Simulation summary

* indium zinc oxide (amorphous, 1 In per 1 Zn), O atom (bonded to 1 In and 3 Zn; 2.40 Å from the defect) at an O vacancy (charge 0; the missing O was bonded to 2 In and 2 Zn; nearest metals In at 1.4 Å, Zn at 1.7 Å, In at 2.6 Å, Zn at 2.7 Å and Zn at 3.0 Å): r2SCAN meta-GGA (remark: not checked against measurements; a learned potential made the glass; it may ionize in a larger cell; with the core hole its sign may differ) initial-state chemical shift of the O 1s binding energy from its mean in the defect-free film -0.05 eV, initial-state O 1s core-level shift (CLS) from the same atom's binding energy in the pristine structure 0.04 eV
* Ga₂O₃ (amorphous), O atom (bonded to 2 Ga; 3.71 Å from the defect) at an O vacancy holding one H (charge +1; as H on metal; the missing O was bonded to 3 Ga; nearest metals Ga at 1.7 Å, Ga at 2.1 Å, Ga at 2.3 Å, Ga at 3.3 Å and Ga at 3.3 Å): r2SCAN meta-GGA (remark: not checked against measurements; a learned potential made the glass; without the cell's charged background, about 0.2 eV higher per unit of positive charge; with the core hole its sign may differ) initial-state chemical shift of the O 1s binding energy from its mean in the defect-free film -1.00 eV, initial-state O 1s core-level shift (CLS) from the same atom's binding energy in the pristine structure 0.09 eV
* 4H-SiC(000-1):H (1 ML H on the top C layer) after substitution of 3.1 H nm⁻² by Br, A = 0.98 nm² per surface cell: HSE06//r²SCAN+rVV10 (remark: on the hexagonally stacked one of this polytype's two terraces; r2SCAN+rVV10 missed its lab check on level shifts) ΔE_vac vs. the unmodified surface (referenced to the potential deep in the slab) 1.18 eV
* amorphous In-Ga-Zn-O (In:Ga:Zn = 1:3:6), Ga atom (bonded to 4 O; 2.75 Å from the defect) at interstitial H (charge -1; as H on metal; nearest metals Zn at 1.7 Å, Ga at 1.9 Å, Ga at 2.8 Å, In at 2.8 Å and Zn at 2.9 Å): r2SCAN meta-GGA (remark: such values missed their lab check; a learned potential made the glass; usually not the lowest form at this charge) C_Q(⁷¹Ga) 21.0 MHz, asymmetry parameter η of the electric field gradient tensor 0.21